Simulation summary

| compound | symmetry | system | theory | remark | surface energy σ [J/m²] |
|---|---|---|---|---|---|
| ZrTiN | C2/m | (001) surface, 9.9 Å film | vdW-DF-C09 | doubtful: it includes the strain energy of another functional's geometry | 2.23 |